Crystal	Symmetry	Case	measured	Theory	Result
LaCoS	F-43m	-	-	HSE06	calculated VBM–CBM gap 1.1 eV
orthorhombic Y4Te3I	Cmmm	-	-	r2SCAN+rVV10	signed spin polarisation of the current (majority +, minority −) 0.00 %; square root of the Fermi-surface average of v_F² 4.91 10⁵ m/s; smallest unscreened plasma frequency for any polarisation direction 2.53 eV; resistivity scaling figure of merit ρ0 × λ 22.5 10⁻¹⁶ Ω m²; resistivity times electron mean free path along the axis where the product is smallest 14.4 10⁻¹⁶ Ω m²; ρλ along the worst axis 39.5 10⁻¹⁶ Ω m²
monoclinic K2MnV2O7	C2/c	(10-1) facet	-	r2SCAN+rVV10	surface formation energy 0.5 J m⁻²
orthorhombic BaCu2O4	Cmmm	-	-	HSE06	calculated VBM–CBM gap 2.7 eV
BaFe2O4	P63	-	BaFe2O4 (Cmc21): ordered moment = 4.58 μB (for Fe)	r2SCAN+U	largest atomic magnetic moment 3.68 μ_B; magnetisation μ0M 0.00 T; energetic preference for ferromagnetism over the lowest-lying alternative ordering -308 meV per magnetic atom
tetragonal Fe5Co2Ni	I4/mmm	-	-	r2SCAN	net spin moment 2.4 μB per atom
rhombohedral SrSnSe2	R-3m	-	-	r2SCAN	bulk modulus 48 GPa
monoclinic CsScSnS4	C2/m	-	-	HSEsol	clamped-ion dielectric permittivity ε(∞) 4.78; frequency of the lowest-lying optic mode at the zone centre 46 cm^-1; maximum zone-center phonon frequency with LO-TO splitting 384 cm^-1